hexagonal BaNb4O11 in P6322, No. 182, holes / r2SCAN+SOC / Seebeck coefficient at 600 K and a carrier concentration of 1e+18 cm⁻³ 796 μV/K / Seebeck coefficient at 600 K and a carrier concentration of 1e+19 cm⁻³ 598 μV/K / Seebeck coefficient at 600 K and a carrier concentration of 1e+20 cm⁻³ 400 μV/K / Seebeck coefficient at 600 K and a carrier concentration of 1e+21 cm⁻³ 208 μV/K
orthorhombic AgCrZrS4 in Imma, No. 74 / DFT-r2SCAN / 1D u_rms(Ag) at 298 K 0.124 Å / 1D u_rms(Cr) at 298 K 0.087 Å / 1D u_rms(Zr) at 298 K 0.122 Å / 1D u_rms(S) at 298 K 0.098 Å
tetragonal Na3RuH7 in P42/mnm, No. 136, holes / HSE06+SOC (remark: The holes are so heavy that they may hop rather than move in bands, which the calculation assumes) / peak relaxation-time-normalized power factor at 300 K 3.1 ×10¹⁰ W/(m K² s) / peak relaxation-time-normalized power factor at 600 K 3.1 ×10¹⁰ W/(m K² s) / peak relaxation-time-normalized power factor at 900 K 2.9 ×10¹⁰ W/(m K² s)
monoclinic BaCoTeO6 in C2, No. 5, at T = 300 K / r2SCAN+U / κ_lat (a axis) 7.5 W/(m K) / κph ∥ b 6.3 W/(m K) / c-axis phonon thermal conductivity kph 4.3 W/(m K)
orthorhombic lead copper vanadate hydroxide in Pnma, No. 62 / DFT-r2SCAN (remark: has imaginary modes; without LO-TO splitting) / ω_max(Γ) 3320 cm-1
trigonal ZnGeTeO6 in P312, No. 149 / DFT-r2SCAN / maximum e33 over all directions 0.01 C m⁻² / longitudinal d_max 0.2 pC/N / largest shear piezoelectric strain coefficient 1.6 pC/N / abs(dh) 0.0 pC/N / maximum longitudinal piezoelectric voltage coefficient 1.4 mV m/N / largest squared electromechanical coupling coefficient for thickness vibration 0.0 %
tetragonal Ba2YFe3O8 in P4/mmm, No. 123 / r2SCAN+U / Ba phonon band center 117 cm-1 / Y phonon band center 167 cm-1 / Fe phonon band center 254 cm-1 / O phonon band center 382 cm-1
monoclinic Cs2AlP3O10 in P21/c, No. 14, at T = 600 K / DFT-r2SCAN / median free path of the heat carriers 1.3 nm / median phonon group velocity (heat-carrying modes) 1.5 km/s / median relaxation time of heat-carrying phonons 1.5 ps
orthorhombic Ca2MgAsP in Cmc21, No. 36 / DFT-r2SCAN / ferroelectric switching barrier (upper bound) 91.1 meV/atom / upper limit on the depth of the polar energy well 91.1 meV/atom / intrinsic coercive field Ec (upper bound) 97.2 MV/cm / nonpolar reference energy per atom above the polar state 91.1 meV/atom
BaAg2GeS4 in I-42m / DFT-r2SCAN / wavenumber ν̃ of the most intense IR line 389 cm-1 / infrared intensity IIR of the strongest IR-active phonon 644 km/mol / total infrared intensity 2065 km/mol / highest polar longitudinal optical phonon frequency 409 cm-1
8H-zinc(II) sulfide in P63mc, No. 186 / DFT-r2SCAN / high-frequency relative permittivity 5.42 / lattice contribution to the static dielectric constant 3.08 / index of refraction (n) 2.33 / double refraction 0.005 / optical reflectivity at photon energies below Eg 0.159 / electronic polarizability 5.57 Å³ per formula unit; vs observed: ZnS (cubic, F-43m): refractive index = 2.35 (at 633 nm, bulk); ZnS (phase not stated): electronic permittivity = 5.13; ZnS (wurtzite, P63mc): size of the birefringence = 0.02
rhombohedral CuIn4SbS8 in R3m, No. 160 / DFT-HSE06 / high-frequency relative permittivity 7.65 / index of refraction (n) 2.77 / double refraction 0.063 / optical reflectivity at photon energies below Eg 0.220 / electronic polarizability 52.2 Å³ per formula unit
monoclinic NiPdSi2 in P21/m, No. 11, nickel 2p core state, reference: NiAl, in space group 221 / DFT-r2SCAN / BE relative to EF 853.42 eV / BE shift 0.62 eV / initial-state core-level shift 0.69 eV / relaxation contribution to the binding energy shift -0.07 eV
monoclinic RbAg3S2 in C2/m, No. 12, CB electrons / r2SCAN+SOC (remark: The undoped crystal's own electrons and holes change the coefficient by 10 μV/K or more up to 10¹⁸ per cm³ at 600 K and up to 10¹⁹ at 900 K, and the second set's often at heavier doping and lower temperature too. Those values hang on the gap, and on giving electrons and holes the same relaxation time. r2SCAN usually makes a gap too narrow. HSE06 gives these bands a gap of 1.15 eV) / Seebeck coefficient at 600 K and a carrier concentration of 1e+18 cm⁻³ -400 μV/K / Seebeck coefficient at 600 K and a carrier concentration of 1e+19 cm⁻³ -223 μV/K / Seebeck coefficient at 600 K and a carrier concentration of 1e+20 cm⁻³ -84 μV/K
trigonal Ba2SrS3 in P-3m1, No. 164, at T = 300 K / r2SCAN+rVV10 / κL along a in a single 100 nm grain 3.0 W/(m K) / lattice thermal conductivity κL of an individual 100 nm crystallite along the b axis 3.0 W/(m K) / κL along c in a single 100 nm grain 2.6 W/(m K)
orthorhombic Ba2MgBi2 in Cmc21, No. 36 / HSE06+SOC / undoped electrical conductivity over relaxation time along the c axis at 300 K 8.4e-05 ×10¹⁸ per Ω m s / undoped electrical conductivity over relaxation time along the c axis at 600 K 0.023 ×10¹⁸ per Ω m s / undoped electrical conductivity over relaxation time along the c axis at 900 K 0.20 ×10¹⁸ per Ω m s